Simulation summary

| Compound | Symmetry | Method | Result |
|---|---|---|---|
| Sr2Ag3In4Sn intermetallic | P-4m2 | r²SCAN | mean Bader basin volume (Sr) 21.3 Å³; mean Bader basin volume (Ag) 26.4 Å³; mean Bader basin volume (In) 27.1 Å³; mean Bader basin volume (Sn) 30.1 Å³ |
| CsAgBrF | P63mc | r2SCAN+rVV10 | mean Bader basin volume (Cs) 36.7 Å³; mean Bader basin volume (Ag) 24.8 Å³; mean Bader basin volume (Br) 35.5 Å³; mean Bader basin volume (F) 17.5 Å³ |
| Y6Ge3Se2S | C2/m | r²SCAN | mean Bader basin volume (Y) 16.1 Å³; mean Bader basin volume (Ge) 34.2 Å³; mean Bader basin volume (Se) 33.0 Å³; mean Bader basin volume (S) 30.5 Å³ |
| copper nickel selenide CuNi5Se8 | F-43m | r²SCAN | mean Bader basin volume (Cu) 14.5 Å³; mean Bader basin volume (Ni) 11.3 Å³; mean Bader basin volume (Se) 22.6 Å³ |
| C19H11Cl2CuN3OS2 | P-1 | r2SCAN+rVV10 | mean Bader basin volume (Cl) 33.4 Å³ |
| ordered Hf0.5Ti0.5CuGe2 | P4mm | r²SCAN | mean Bader basin volume (Hf) 13.9 Å³; mean Bader basin volume (Ti) 10.6 Å³; mean Bader basin volume (Cu) 12.6 Å³; mean Bader basin volume (Ge) 18.5 Å³ |
| potassium thallium platinum oxide K2Tl2PtO6 | C2/m | r²SCAN | mean Bader basin volume (K) 19.3 Å³; mean Bader basin volume (Tl) 17.2 Å³; mean Bader basin volume (Pt) 12.6 Å³; mean Bader basin volume (O) 14.4 Å³ |
| potassium indium sulfide KIn5S8 | C2/m | r²SCAN | mean Bader basin volume (K) 23.5 Å³; mean Bader basin volume (In) 15.9 Å³; mean Bader basin volume (S) 29.1 Å³ |